* beta-Si3N4 [P63/m], Cd on Si's site, charge -1, spin 1/2, about Cs symmetry: PBEsol on HSE06 geometries total net spin on cadmium atoms 0.01 electrons, total net spin on nitrogen atoms 0.97 electrons, total net spin on silicon atoms 0.02 electrons
* α-GaN, In-Cd pair (In<sub>Ga</sub>–Cd<sub>Ga</sub>), charge 0, spin 1/2, about Cs symmetry: hybrid DFT (HSE06) total net spin on cadmium atoms 0.04 electrons, total net spin on gallium atoms -0.03 electrons, total net spin on indium atoms 0.00 electrons, total net spin on nitrogen atoms 0.99 electrons